DFT results

At the PBEsol level, Ta3MoO6 (R3) (+1% uniaxial strain along [0001]) shows a lattice constant a of 4.808 Å, a lattice constant c of 16.74 Å, a density of 10.93 g/cm³, a mean distance to the nearest neighbour of 2.093 Å, a shortest distance from Mo to its first shell of neighbours of 2.118 Å and a longest distance from Mo to its first shell of neighbours of 2.149 Å.
According to PBEsol, AgIn (R-3m) (+3% biaxial strain in the (0001) plane, other dimensions held) has a mean distance to the nearest neighbour of 2.976 Å, a shortest distance from In to its first shell of neighbours of 2.976 Å and a longest distance from In to its first shell of neighbours of 3.264 Å.
At the optB88-vdW level, In3GaN4 (P-43m) (+1.2% biaxial strain in the (110) plane) shows a computed band gap of 0.0 eV.
At the PBEsol level, In3Li5O4 (Pm) shows a density of 4.285 g/cm³, a mean distance to the nearest neighbour of 1.910 Å, a lattice constant a of 5.052 Å, a lattice constant b of 6.134 Å, a lattice constant c of 6.042 Å and a β of the conventional cell of 113.5 °.
According to PBEsol, Y3InN4 (Cmmm) has a bulk modulus of 169 GPa.
According to GLLB-SC, MgZnO2 (Cm) has a hole mass (harmonic mean over directions) of 1.097 m_e.
According to PBE+D3(BJ), MgSn5O6 (P4mm) (+1.5% biaxial strain in the (001) plane) has a computed smallest direct gap of 1.563 eV.
According to MACE-MPA-0 (machine-learned potential), PbGeTi2O6 (I4mm) has a volume of 14 Å³ per atom.